{"compound": "SrCaGa2", "space_group": "Amm2", "system": "(010) surface, 8.2 Å film", "method": "DFT (r2SCAN)", "calculated band gap [eV]": 0.0}
{"compound": "monoclinic CuCd2InSe4", "space_group": "Cm, no. 8", "method": "PET-OMAD-S (machine-learned potential)", "average volume per atom [Å3/atom]": 26}
{"compound": "tetragonal PdAu2In", "space_group": "I-4m2, no. 119", "method": "PET-OMAD-S (machine-learned potential)", "remark": "without LO-TO splitting", "ω_max(Γ) [cm⁻¹]": 159}
{"compound": "orthorhombic Cs4Mg2Cd2SbAs3", "space_group": "Fmm2, no. 42", "method": "DFT-PBEsol", "average volume per atom [Å3/atom]": 32}
{"compound": "monoclinic AsSeCl", "space_group": "C2/m, no. 12", "system": "nanosheet, 1-layer slab", "method": "DFT (r2SCAN)", "hole eff. mass (directional harmonic avg.) [m0]": 0.769}
{"compound": "rhombohedral BaIrRh2In4", "space_group": "R-3m, no. 166", "method": "PET-OMat-S (machine-learned potential)", "lowest q = 0 optical phonon frequency ν_opt (minus sign if imaginary) [cm⁻¹]": 59.69}
{"compound": "orthorhombic Hf3NbCN2", "space_group": "Imm2, no. 44", "system": "neutral V_C, 35 atoms per supercell", "method": "DFT (r2SCAN)", "average outward movement of the atoms coordinating the defect site [Å]": 0.073, "maximum host-atom displacement [Å]": 0.131}
{"compound": "ZrTa2Si2", "space_group": "P4/mbm", "system": "(100) surface, 10.3 Å film", "method": "hybrid DFT (HSE06)", "work function [eV]": 4.3}
{"compound": "tetragonal Ti8Si", "space_group": "I4/mmm, no. 139", "method": "DFT-PBEsol", "average volume per atom [Å3/atom]": 16}
{"compound": "rhombohedral BiTlF6", "space_group": "R-3, no. 148", "system": "Pb_Bi, 1 out of 4", "method": "SCAN", "net magnetic moment of the simulation cell (spin only) [Bohr magnetons]": 1, "largest atomic spin magnetic moment [Bohr magnetons]": 0.302}
{"compound": "tetragonal Co5Ga4Ge", "space_group": "P4/mmm, no. 123", "system": "(1 1 0) surface plane, film thickness 8.0 Å", "method": "MACE-MPA-0 (machine-learned potential)", "surface energy [J m-2]": 1.3}
{"compound": "BaIrNiCu", "space_group": "R3m", "system": "(11-20) surface, 8.4 Å film", "method": "rMS-RPBEl", "calculated band gap [eV]": 0.0}